Crystal & Space group & Case & measured & Method & Remark & m$_e$* [m₀] \\
\hline
CBrN & Imm2 & - & - & rev-vdW-DF2 & - & 0.74 \\
As$_2$OS$_2$ & P4/nmm & - & - & rVV10 & doubtful: the gap is so narrow that the bands may be inverted & 0.26 \\
cuprous bromide & P6$_3$mc & at a pressure of 3 GPa & CuBr (zincblende, F-43m) at ambient pressure: electron mass = 0.2 m_e & PBEsol & - & 0.13 \\
lead orthogermanate & Pnma & with the lattice vectors of Pb$_2$SiO$_4$ & - & PBEsol & - & 0.46 \\
CaTl2I4 & C2/m & - & - & EV93 & - & 0.48 \\
Cs$_2$Au$_2$HfSe$_4$ & C222 & with the lattice vectors of Cs$_2$Ag$_2$HfSe$_4$ & - & PBEsol & - & 0.23 \\
S1 Se1 Te1 Zn3 & Imm2 & ε_[010] = +3%, uniaxial & - & PBEsol & - & 0.10 \\
BeMg$_4$S$_5$ & R3m & - & - & PBEsol & doubtful & 0.26 \\